First-principles data

Q: What does PBEsol give for the (101) surface of InTe [I4/mcm] (5.4 Å film)?
A: The ionisation energy is 4.69 eV.

Q: What does r2SCAN+rVV10 give for a sheet of ordered InTe<sub>0.25</sub>Se<sub>0.25</sub>S<sub>0.5</sub> [Cm] (number of layers: 1) (remark: doubtful)?
A: The ionisation energy is 6.10 eV.